Task: estimate the r2SCAN+rVV10 result for the etch step (*O)SiF3 + CH3F(g) → *OCH3 + SiF4(g) (CH3F breaking the last Si-O back bond; once the site has reacted with 1 HF) on fluorine-terminated (0001) surface of α-quartz SiO2 (9.7 F atoms per nm²) (lateral cell size: 1.44 nm²) (remark: other bonds change too).
Answer: Δμ per cell along the outward normal (final minus initial surface, any gaseous product removed) 0.21 e Å